Computed values

In<sub>31</sub>AsTe<sub>32</sub>S<sub>16</sub> (Cm, #8) / HSEsol / computed band gap with spin-orbit coupling: 1.36 eV / density: 5.30 g/cm³ / energy above competing phases: 53 meV/atom
Sn8(SCN)7(SeCN)F8 (Cm) / HSE06+D3 / computed band gap with spin-orbit coupling: 3.49 eV / density: 3.45 g/cm³ / energy above competing phases: 300 meV/atom
orthorhombic Cu9Al27BiAs17Se18 (Pmm2, no. 25) / r2SCANh / computed band gap with spin-orbit coupling: 1.88 eV / density: 4.33 g/cm³ / energy above competing phases: 28 meV/atom
Ca<sub>14</sub>CdZnO<sub>16</sub> (calcium cadmium zinc oxide) (P4/mmm, #123) / HSE06 / computed band gap with spin-orbit coupling: 4.46 eV / density: 3.83 g/cm³ / energy above competing phases: 25 meV/atom
Zn<sub>18</sub>Mg<sub>18</sub>TeSe<sub>17</sub>S<sub>18</sub> (P3m1, #156) / r2SCANh / computed band gap with spin-orbit coupling: 2.90 eV / density: 3.69 g/cm³ / energy above competing phases: 26 meV/atom
Hg3Cd8GeS12 (P1) / HSEsol / computed band gap with spin-orbit coupling: 1.15 eV / density: 5.45 g/cm³ / energy above competing phases: 53 meV/atom
Mg26GeSe27 (Fm-3m) / r2SCANh / computed band gap with spin-orbit coupling: 2.87 eV / density: 4.26 g/cm³ / energy above competing phases: 21 meV/atom
La<sub>2</sub>Ti<sub>3</sub>O<sub>9</sub> (lanthanum titanium oxide) (Pmmm, #47) / HSE06 / computed band gap with spin-orbit coupling: 3.26 eV
Al<sub>24</sub>Ga<sub>7</sub>AsN<sub>32</sub> (Cm, #8) / r2SCANh / computed band gap with spin-orbit coupling: 2.57 eV / density: 4.03 g/cm³ / energy above competing phases: 62 meV/atom
Sr11SnV24O72 (Pm) / HSE06 / computed band gap with spin-orbit coupling: 2.80 eV
La8Ti8NbSb7O48 (P312) / HSE06 / computed band gap with spin-orbit coupling: 4.75 eV / density: 5.47 g/cm³ / energy above competing phases: 1 meV/atom
Ga<sub>7</sub>InAg<sub>16</sub>B<sub>8</sub>Se<sub>32</sub> (I-4, #82) / HSE06 / computed band gap with spin-orbit coupling: 1.83 eV / density: 5.76 g/cm³ / energy above competing phases: 23 meV/atom
BaSr<sub>7</sub>Ti<sub>8</sub>O<sub>24</sub> (barium strontium titanium oxide) (Pm-3m, #221) / HSE06 / computed band gap with spin-orbit coupling: 3.30 eV
ScAl<sub>7</sub>C<sub>32</sub>N<sub>16</sub>H<sub>32</sub>Br<sub>24</sub> (C2, #5) / HSE06 / computed band gap with spin-orbit coupling: 3.52 eV
Tl<sub>23</sub>Mg<sub>4</sub>AuCl<sub>32</sub> (thallium magnesium gold chloride) (Cmmm, #65) / HSEsol / computed band gap with spin-orbit coupling: 2.80 eV / density: 5.18 g/cm³ / energy above competing phases: 26 meV/atom
Lu<sub>31</sub>GaO<sub>64</sub> (Cm, #8) / HSE06 / computed band gap with spin-orbit coupling: 5.39 eV
LaSc24In7S48 (R3) / r2SCANh / computed band gap with spin-orbit coupling: 2.35 eV / density: 3.43 g/cm³ / energy above competing phases: 52 meV/atom
Zn<sub>8</sub>TiSn<sub>15</sub>O<sub>40</sub> (zinc titanium tin oxide) (Cm, #8) / r2SCANh / computed band gap with spin-orbit coupling: 2.81 eV / density: 6.05 g/cm³ / energy above competing phases: 86 meV/atom
BaMg7Zn56O64 (Cm) / HSE06 / computed band gap with spin-orbit coupling: 2.80 eV
NaCu<sub>7</sub>Ga<sub>8</sub>O<sub>16</sub> (sodium copper gallium oxide) (C2/m, #12) / r2SCANh / computed band gap with spin-orbit coupling: 2.22 eV / density: 6.07 g/cm³ / energy above competing phases: 31 meV/atom
NaLi23Nb8O32 (Cm) / HSE06 / computed band gap with spin-orbit coupling: 5.66 eV / density: 3.98 g/cm³ / energy above competing phases: 7 meV/atom
SrMg8Hg7Zn16S32 (P-42m) / r2SCANh / computed band gap with spin-orbit coupling: 2.73 eV / density: 4.44 g/cm³ / energy above competing phases: 51 meV/atom
Ga<sub>8</sub>TaNb<sub>7</sub>O<sub>32</sub> (gallium tantalum niobium oxide) (Cm, #8) / r2SCANh / computed band gap with spin-orbit coupling: 4.97 eV / density: 5.33 g/cm³ / energy above competing phases: 2 meV/atom
Lu<sub>15</sub>InZr<sub>16</sub>O<sub>56</sub> (lutetium indium zirconium oxide) (C2, #5) / HSE06 / computed band gap with spin-orbit coupling: 5.61 eV